Computed values

r2SCAN+rVV10 predicts that Cu2PSe3 (space group Imm2) has a B$_{0}$ of 69 GPa.

DFT (r2SCAN) gives orthorhombic Ni$_{3}$Rh$_{2}$ (space group Immm, #71) a B$_{0}$ of 229 GPa.

r2SCAN+rVV10 gives tetragonal ordered CdTe$_{0.8}$Se$_{0.2}$ (space group I-4, #82) a B$_{0}$ of 45 GPa.

r2SCAN+D4 gives rhombohedral zirconium monochloride (space group R-3m, #166) a B$_{0}$ of 37 GPa.